Simulation summary

We ran G0W0@ωB97X-D3(BJ)//ωB97X-D3(BJ) on gaseous Ge(Me-amd)2 (name: bis(N,N'-dimethylacetamidinato)germanium) and found that its ionization energy of occupied level 1, counted from the highest, degenerate levels grouped is 7.3 eV, its ionization energy of occupied level 2, counted from the highest, degenerate levels grouped is 7.6 eV, its ionization energy of occupied level 3, counted from the highest, degenerate levels grouped is 9.8 eV, its ionization energy of occupied level 4, counted from the highest, degenerate levels grouped is 10.8 eV, its ionization energy of occupied level 5, counted from the highest, degenerate levels grouped is 11.6 eV and its ionization energy of occupied level 6, counted from the highest, degenerate levels grouped is 13.1 eV.

When gaseous ZrCl3(NEt2) (name: trichloro(diethylamido)zirconium) is calculated with G0W0@ωB97X-D3(BJ)//ωB97X-D3(BJ) (remark: not checked against measurements), the ionization energy of occupied level 1, counted from the highest, degenerate levels grouped is 9.4 eV, the ionization energy of occupied level 2, counted from the highest, degenerate levels grouped is 11.4 eV, the ionization energy of occupied level 3, counted from the highest, degenerate levels grouped is 11.4 eV, the ionization energy of occupied level 4, counted from the highest, degenerate levels grouped is 11.7 eV, the ionization energy of occupied level 5, counted from the highest, degenerate levels grouped is 12.2 eV and the ionization energy of occupied level 6, counted from the highest, degenerate levels grouped is 12.7 eV.

When gaseous BCl(PH3) (name: chloro(phosphine)boron) is calculated with G0W0@ωB97X-D3(BJ)//ωB97X-D3(BJ) (remark: a ground state's spin is unsure), the ionization energy of occupied level 1, counted from the highest, degenerate levels grouped is 9.3 eV, the ionization energy of occupied level 2, counted from the highest, degenerate levels grouped is 10.8 eV, the ionization energy of occupied level 3, counted from the highest, degenerate levels grouped is 13.6 eV, the ionization energy of occupied level 4, counted from the highest, degenerate levels grouped is 13.8 eV and the ionization energy of occupied level 5, counted from the highest, degenerate levels grouped is 17.1 eV.

We ran G0W0@ωB97X-D3(BJ)//ωB97X-D3(BJ) on gaseous WO2I2 (name: diiododioxotungsten) (remark: not checked against measurements) and found that its ionization energy of occupied level 1, counted from the highest, degenerate levels grouped is 10.4 eV, its ionization energy of occupied level 2, counted from the highest, degenerate levels grouped is 10.5 eV, its ionization energy of occupied level 3, counted from the highest, degenerate levels grouped is 10.8 eV, its ionization energy of occupied level 4, counted from the highest, degenerate levels grouped is 11.2 eV, its ionization energy of occupied level 5, counted from the highest, degenerate levels grouped is 11.9 eV and its ionization energy of occupied level 6, counted from the highest, degenerate levels grouped is 11.9 eV.